{"formula": "triclinic (C6H6O2)(C10H2N4)", "sg": "P-1", "xc": "r2SCAN+rVV10", "calculated band gap [eV]": 0.88}
{"formula": "KScGeSe3", "sg": "P21/m", "xc": "HSE06", "calculated band gap [eV]": 1.53}